Simulation summary

| compound | space group | functional | remark | heat of formation [eV per atom] | experiment |
|---|---|---|---|---|---|
| CdHgTe2 | P3m1 | DFT-PBEsol | - | -0.25 | - |
| Ta2S5 | Cmmm | MACE-MPA-0 (machine-learned potential) | - | -0.63 | - |
| TaW3Se4Te4 | P3m1, no. 156 | DFT-r2SCAN | doubtful: it includes the strain energy of another functional's geometry | -0.38 | - |
| NbMn2Al | Fm-3m, no. 225 | LAK | doubtful | -0.27 | - |
| LiPdGa2 | Fm-3m | WC | - | -0.53 | - |
| Nb2O5 | Pmm2, no. 25 | DFT (LDA) | - | -3.03 | Nb2O5 (high-temperature form, P2/m): formation enthalpy = -454 kcal/mol (298 K) |
| PbCaHf2O6 | I-42m, no. 121 | WC | doubtful: it includes the strain energy of another functional's geometry | -3.19 | - |
| Sc2SrSnO6 | R3 | MACE-MPA-0 (machine-learned potential) | - | -2.97 | - |
| RhTi5Al6 | P4/mmm, no. 123 | DFT-PBEsol | - | -0.51 | - |
| ScAlO3 | R32, no. 155 | MACE-MPA-0 (machine-learned potential) | - | -3.35 | - |
| ordered PtGe0.5Si0.5 | P4mm, no. 99 | DFT-PBEsol | - | -0.53 | - |
| GeTiO4 | I4_1md, no. 109 | rSCAN | doubtful: it includes the strain energy of another functional's geometry | -2.52 | - |
| GeZrO3 | Pm-3m, no. 221 | DFT-PBE | - | -2.06 | - |
| ordered MgSn0.5Si0.5O3 | R3, no. 146 | DFT-PBEsol | - | -2.50 | - |
| NaSmNi4Si2 | P-6m2, no. 187 | DFT-PBEsol | - | -0.40 | - |
| TbMn9Si4 | I4/mcm, no. 140 | DFT-PBE | - | -0.38 | - |